{"formula": "perovskite compound SrZrO₃", "case": "P1̄ phase, (110) film, biaxial strain of 0%, a ≤ b in pseudocubic notation", "xc": "r2SCAN+rVV10", "remark": "this method missed its lab check; r2SCAN+rVV10 missed a lab check of how strain shifts anatase's soft mode", "fraction of the b-axis ionic permittivity due to the soft mode": 0.22, "soft-mode fraction of the ionic dielectric constant along c": 0.22}